At the r2SCAN on r2SCAN+rVV10 geometries level, a Zr atom (in C5H5Zr; bonded to 5 C, and to 3 O of the surface) of the adsorbed product of the step O-H* + (O)2Zr(C5H5)(NMe2)* → (O)3Zr(C5H5)* + HNMe2 (earlier: ZrCp(NMe2)3 binds at O-H and loses NMe2 as HNMe2, then the grafted group loses NMe2 as HNMe2 to another O-H) on hydroxylated (-111) face of monoclinic-phase ZrO2 bearing 4.5 bridging OH groups per square nanometer (at a coverage of 0.75/nm²) (remark: the product may have lower forms) shows a ground-state Bader charge of Zr of 2.40 e, a Bader charge of Zr with the core hole (hole charge included) of 2.38 e and a gain in QTAIM electron population of the adsorbate due to the core hole (exaggerates the charge transfer) of 0.64.